Calculated properties

When Na3As (Na3As type, P63/mmc) is measured, the density is 2.37 g/cm³ (X-ray density). When sodium arsenide (Na$_{3}$As) (space group P6$_{3}$/m, hexagonal) is calculated with HSE, the volumetric mass density is 1.97 g/cm^3.